Fe15Pt (space group Pm-3m), -0.5% axial strain in the [001] direction; PBEsol; net magnetic moment μ: 2.22 μB per atom
CoAgCu6 (space group Pmm2); PBEsol+DMFT; highest long-lived on-site d-electron moment in the paramagnetic (PM) phase: 1.071 μB; largest instantaneous d-shell magnetic moment: 1.632 μB; quasi-particle mass in units of the bare band mass: 2.287
AuInO2 (space group R-3m); LDA; calculated band gap E_g: 0.00 eV
Pt2Si3 (space group P-4c2), on the lattice of Co2Si3; r²SCAN; DOS near E_F (about ±0.4 eV): 0.269 states/eV per atom
Te4Ti3 (space group R-3m); r²SCAN (remark: doubtful: it includes the strain energy of another functional's geometry); formation enthalpy: -0.53 eV per atom
Co3Ir (space group Imm2), biaxial ε_∥ = +0.8%, (001) plane; HSE06; calculated band gap E_g: 0.00 eV
NbV5 (space group Cmmm), biaxial ε_∥ = -1.5%, (001) plane; r²SCAN; unit cell dimension a: 4.230 Å; cell parameter along the b axis: 12.79 Å; cell length c: 3.084 Å; calculated density: 6.918 g cm⁻³; mean NN distance: 2.545 Å; d_min(Nb–first shell): 2.617 Å
CaCu5-type lanthanum pentanickel; BEEF-vdW; net magnetic moment μ: 0.23 μB per atom
CoCuPdPt (space group Pmmm); LDA; net magnetic moment μ: 0.62 μB per atom
Fe3Ir8 (space group C2/m), under +2.25% shear between [001] and [010]; MACE-MPA-0 (machine-learned potential); strain energy: 4.719 meV per atom; shear component of the stress tensor: 4.834 GPa
MgBi (space group P63/mmc), on the lattice of LiBi; vdW-DF-C09 (remark: doubtful); DOS near E_F (about ±0.2 eV): 0.421 states/eV per atom
Co2FeIn (space group P4/mmm); r²SCAN; DOS near E_F (about ±0.2 eV): 0.699 states/eV per atom; mean carrier speed at the Fermi energy: 2.918 10⁵ m/s; spin polarization near the Fermi level: -52.58 %; max. atomic spin moment m_s: 3.044 μB